Calculated properties

Compound & Space group & System & Functional & Frontier d-electron bandwidth W [eV] & Largest hopping integral in the frontier d bands [eV] & on-site energy spread within the frontier d manifold [eV] \\
\hline
Cu$_{2}$Mo$_{3}$O$_{12}$ & R$\bar{3}$c & bands: r2scan & DFT (r2SCAN) & 0.51 & 0.092 & 0.00 \\